Task: estimate the PBEsol result for YMn3Ga9 (C2/m, monoclinic).
Answer: average nearest-neighbour interatomic distance 2.553 Å, b 12.47 Å, β (conventional cell) 111.5 ° and average first-shell bond length around the Ga site 2.816 Å

Task: estimate the r²SCAN result for La2CoAg (P21/m) (+1.5% uniaxial strain along [010], other dimensions held).
Answer: average nearest-neighbour interatomic distance 2.730 Å, shortest La–neighbor distance in the first coordination shell 2.564 Å and maximum first-shell La–neighbour separation r_max 3.007 Å

Q: What does r²SCAN give for Sc6Zr3SO2 (C2/m, monoclinic) (sheared by +2.25% between the [001] and [010] axes)?
A: The average nearest-neighbour interatomic distance is 2.267 Å, the shortest O–neighbor distance in the first coordination shell is 2.172 Å and the maximum first-shell O–neighbour separation r_max is 2.485 Å.

Task: estimate the r²SCAN result for Sn6Pb5Si5 (P3m1, trigonal) (at the lattice parameters of Sn6Ge5Si5).
Answer: average nearest-neighbour interatomic distance 2.520 Å and ⟨d⟩ from the Pb site to its 4 NNs 2.657 Å

Q: What does PBEsol give for Ba2NiCuAs2 (P-6m2, hexagonal) (at the lattice parameters of Sr2NiCuAs2)?
A: The average nearest-neighbour interatomic distance is 2.648 Å and the ⟨d⟩ from the Ba site to its 12 NNs is 3.228 Å.

Q: What does r²SCAN give for Zr3PdSi3 (C2/m) (+4.5% biaxial strain in the (001) plane, other dimensions held)?
A: The average nearest-neighbour interatomic distance is 2.616 Å, the shortest Pd–neighbor distance in the first coordination shell is 2.469 Å and the maximum first-shell Pd–neighbour separation r_max is 2.555 Å.

Q: What does HSE06+D3 give for P2TeSe8 (C2/m, monoclinic) (at the lattice parameters of P2TeS8)?
A: The average nearest-neighbour interatomic distance is 2.217 Å and the average first-shell bond length around the Se site is 2.214 Å.

Task: estimate the HSE06 result for Cs2NaCoC6N6 (Fm-3m) (+3.6% biaxial strain in the (001) plane, other dimensions held).
Answer: average nearest-neighbour interatomic distance 1.636 Å, shortest Cs–neighbor distance in the first coordination shell 3.951 Å and maximum first-shell Cs–neighbour separation r_max 4.105 Å

Task: estimate the PBEsol result for LaAuSi (P63mc, hexagonal) (at the lattice parameters of LaAuGe).
Answer: average nearest-neighbour interatomic distance 2.784 Å and ⟨d⟩ from the Si site to its 3 NNs 2.598 Å

Task: estimate the HSE06 result for CdHgZn2S4 (I-42m, tetragonal) (at the lattice parameters of MgHgZn2S4).
Answer: average nearest-neighbour interatomic distance 2.386 Å and ⟨d⟩ from the Cd site to its 4 NNs 2.509 Å

Q: What does r²SCAN give for Ni3Pb (Pm-3m, cubic) (at the lattice parameters of Pd3Pb)?
A: The average nearest-neighbour interatomic distance is 2.883 Å and the ⟨d⟩ from the Ni site to its 12 NNs is 2.883 Å.

Task: estimate the r²SCAN result for TaVO5 (Pmc21, orthorhombic) (at the lattice parameters of TaNbO5).
Answer: average nearest-neighbour interatomic distance 1.781 Å and ⟨d⟩ from the V site to its 5 NNs 1.847 Å

Q: What does r²SCAN give for InGaBi2 (I-42d, tetragonal) (+3.6% (001) biaxial strain, out-of-plane dimension fixed)?
A: The average nearest-neighbour interatomic distance is 2.866 Å, the shortest Ga–neighbor distance in the first coordination shell is 2.824 Å and the maximum first-shell Ga–neighbour separation r_max is 2.824 Å.

Q: What does r²SCAN give for InGa3P4 (P-4m2, tetragonal) (at the lattice parameters of InAl3P4)?
A: The average nearest-neighbour interatomic distance is 2.396 Å and the ⟨d⟩ from the Ga site to its 4 NNs is 2.380 Å.

Q: What does r²SCAN give for Ba5TaSb3O15 (P3m1, trigonal) (at the lattice parameters of Sr5TaSb3O15)?
A: The average nearest-neighbour interatomic distance is 2.069 Å and the average first-shell bond length around the Ba site is 2.689 Å.

Task: estimate the r²SCAN result for anti-CdCl2-type diyttrium carbide (sheared by +5.4% between the [0001] and [11-20] axes).
Answer: average nearest-neighbour interatomic distance 2.480 Å, shortest Y–neighbor distance in the first coordination shell 2.480 Å and maximum first-shell Y–neighbour separation r_max 2.493 Å

Q: What does r2SCAN+D3(BJ) give for VTaCTe2 (P3m1, trigonal) (at the lattice parameters of VTaCSe2)?
A: The average nearest-neighbour interatomic distance is 2.354 Å and the ⟨d⟩ from the Te site to its 3 NNs is 2.698 Å.

Q: What does r2SCAN+D3(BJ) give for PdNb2Se6 (C2/m, monoclinic) (+1.5% (100) biaxial strain, out-of-plane dimension fixed)?
A: The average nearest-neighbour interatomic distance is 2.553 Å, the shortest Nb–neighbor distance in the first coordination shell is 2.584 Å and the maximum first-shell Nb–neighbour separation r_max is 2.650 Å.

Task: estimate the r²SCAN result for La2PtP2 (P63/mmc) (on the lattice of La2PtAs2).
Answer: average nearest-neighbour interatomic distance 2.871 Å and average first-shell bond length around the P site 2.909 Å

Task: estimate the PBEsol result for SrCd2P2 (P-3m1) (on the lattice of CaCd2P2).
Answer: average nearest-neighbour interatomic distance 2.666 Å and ⟨d⟩ from the Sr site to its 6 NNs 2.997 Å

Task: estimate the r²SCAN result for KSiO2H (Cmcm, orthorhombic) (at the lattice parameters of KCO2H).
Answer: average nearest-neighbour interatomic distance 1.732 Å and ⟨d⟩ from the Si site to its 3 NNs 1.512 Å

Task: estimate the PBEsol result for RbCrSe2 (R-3m, rhombohedral) (at the lattice parameters of CsCrSe2).
Answer: average nearest-neighbour interatomic distance 2.794 Å and ⟨d⟩ from the Rb site to its 12 NNs 3.646 Å

Q: What does r²SCAN give for palladosilicide (palladium silicide) (uniaxial ε_[11-20] = +1.5%, ε⊥ = 0)?
A: The average nearest-neighbour interatomic distance is 2.472 Å, the shortest Pd–neighbor distance in the first coordination shell is 2.421 Å and the maximum first-shell Pd–neighbour separation r_max is 2.864 Å.

Task: estimate the HSE06 result for Ag5Te2Cl (C2/m, monoclinic) (at the lattice parameters of Ag5Se2Cl).
Answer: average nearest-neighbour interatomic distance 2.717 Å and ⟨d⟩ from the Te site to its 5 NNs 2.737 Å

Task: estimate the HSE06 result for Cu2In2Te3S (C2, monoclinic) (uniaxial ε_[001] = +2.4%, ε⊥ = 0).
Answer: average nearest-neighbour interatomic distance 2.507 Å, shortest In–neighbor distance in the first coordination shell 2.547 Å and maximum first-shell In–neighbour separation r_max 2.829 Å

Q: What does HSE06 give for kesterite CdCu2GeSe4 (I-4, tetragonal) (at the lattice parameters of MgCu2GeSe4)?
A: The average nearest-neighbour interatomic distance is 2.420 Å and the ⟨d⟩ from the Cd site to its 4 NNs is 2.617 Å.

Q: What does r²SCAN give for AlB2-type manganese diboride (P6/mmm, hexagonal) (sheared by +1.12% between the [1-100] and [0001] axes)?
A: The average nearest-neighbour interatomic distance is 1.919 Å, the shortest Mn–neighbor distance in the first coordination shell is 2.287 Å and the maximum first-shell Mn–neighbour separation r_max is 2.313 Å.

Q: What does PBEsol give for MnTe (P63/mmc) (+2% biaxial strain in the (0001) plane, other dimensions held)?
A: The average nearest-neighbour interatomic distance is 2.820 Å, the shortest Te–neighbor distance in the first coordination shell is 2.820 Å and the maximum first-shell Te–neighbour separation r_max is 2.820 Å.

Task: estimate the r²SCAN result for InAl4AsSb4 (Imm2, orthorhombic) (at the lattice parameters of GaAl4AsSb4).
Answer: average nearest-neighbour interatomic distance 2.576 Å and ⟨d⟩ from the In site to its 4 NNs 2.711 Å

Q: What does r²SCAN give for RuTi2O6 (P312) (on the lattice of TaTi2O6)?
A: The average nearest-neighbour interatomic distance is 1.996 Å and the ⟨d⟩ from the Ru site to its 6 NNs is 2.012 Å.

Task: estimate the r²SCAN result for Hg3CdS2Se2 (R-3m, rhombohedral) (at the lattice parameters of Pb3CdS2Se2).
Answer: average nearest-neighbour interatomic distance 2.958 Å and ⟨d⟩ from the Hg site to its 6 NNs 3.000 Å

Q: What does r²SCAN give for Cd2WVN4 (P-6m2, hexagonal) (at the lattice parameters of Cd2WMoN4)?
A: The average nearest-neighbour interatomic distance is 2.186 Å and the ⟨d⟩ from the V site to its 6 NNs is 2.074 Å.